First-principles data

When C<sub>2</sub>GeMgZr<sub>4</sub> (P-6m2) is calculated with DFT-PBE, the volume is 17.8 Å³ per atom.
We ran PBE+D3 on the silver arsenide Ag<sub>5</sub>As (R32) (+0.8% (0001) biaxial strain) (remark: doubtful: it includes the strain energy of another functional's geometry) and found that its strain energy per atom is -0.168 meV atom⁻¹.
We ran DFT-r2SCAN on Ge<sub>6</sub>Si<sub>5</sub>Zr (Cm) and found that its volume is 21.2 Å³ per atom.
When the indium scandium oxide InSc<sub>3</sub>O<sub>6</sub> (R3) ((0001)-plane biaxial strain: +2%, cell clamped out of plane) is calculated with DFT-PBEsol, the calculated direct gap E<sub>g</sub>,dir is 3.427 eV.
When TiNiSi2 (P4/mmm) is calculated with DFT (LDA), the density of electronic states g(E) within roughly 0.2 eV on either side of the Fermi level is 0.478 states/eV per atom.
We ran DFT-PBE on Ge<sub>3</sub>Si (R-3m) ((0001)-plane biaxial strain: +1.5%, cell clamped out of plane) and found that its lowest q = 0 optical phonon frequency ν<sub>opt</sub> (minus sign if imaginary) is 53.98 cm⁻¹.
We ran DFT-PBEsol on AlInPSb (Pmm2) (-3% strain along the [001] axis, no transverse cell relaxation) and found that its lowest q = 0 optical phonon frequency ν<sub>opt</sub> (minus sign if imaginary) is 58.78 cm⁻¹.
We ran r2SCAN+D3(BJ) on Mo4S7Se (Cm) (+1.6% biaxial strain in the (100) plane) and found that its longest Se–neighbour distance in the first coordination sphere is 2.531 Å and its relative change in the (100) interplanar spacing is -0.607 %.